First-principles data

Formula & Space group & System & Theory & Remark & Result \\
\hline
O4 S1 Te1 & Ima2 & - & DD-r²SCANH & - & theoretical band-gap energy 5.34 eV \\
Ba1 In1 Sr1(110) surface & F-43m & 11.5 Å film & HSE03 & doubtful: it includes the strain energy of another functional's geometry & surface energy per unit area 0.40 J/m² \\
Ba1 S4 Sr3 & P4/mmm & - & r²SCAN+D3(BJ) & - & formation enthalpy -2.54 eV atom⁻¹ \\
Mo2 P4 Ta1 W1(11-20) surface & P3m1 & 4.8 Å film & HSE06 hybrid DFT & - & theoretical band-gap energy 0.00 eV \\
Hf5 In1 Ru4(101) surface & P4/mmm & 9.4 Å film & HSE06 hybrid DFT & - & vacuum work function 3.58 eV \\
Cu3 Pt4 W1 & I4/mmm & - & r2SCAN meta-GGA & - & unit cell dimension a 3.912 angstrom; c 14.65 angstrom; crystal density 17.10 g/cm3; mean nearest-neighbor separation 2.663 angstrom; shortest nearest-neighbor distance 2.663 angstrom \\
In2SeS4 & C2/m & - & SevenNet-l3i5+D3(BJ) (machine-learned potential) & doubtful: the cell and its end members may not have kept one structure & excess enthalpy over a mechanical mixture of C2/m In$_{2}$Se$_{5}$ and C2/m In$_{2}$S$_{5}$ -70.03 meV per atom \\
Ga4 S3 Te1 & Cm & - & PBEsol+D3(BJ) & doubtful: it includes the strain energy of another functional's geometry & formation enthalpy -0.55 eV atom⁻¹ \\
Hf1 In6 Zr5 & Immm & substitutional tantalum on the zirconium site (site 3 of 3), 1 in 15 & HSE06 hybrid DFT & doubtful: it includes the strain energy of another functional's geometry & substitutional energy 1.14 eV \\
Al1 Ca6 Mg5(100) surface & Immm & 8.2 Å film & HSE06 hybrid DFT & - & theoretical band-gap energy 0.00 eV \\
As3 Ga8 P2 Sb3 & Pm & substitutional germanium on the gallium site (site 1 of 8), 1 in 16 & r²SCAN+D3(BJ)-ATM & doubtful & substitutional energy 1.40 eV \\
Al3 Ga2 Pt1 Sc3 & P-62m & - & HISS & - & mean density of states in a window of roughly ±0.4 eV centred on E$_{F}$ 0.171 states/eV per atom \\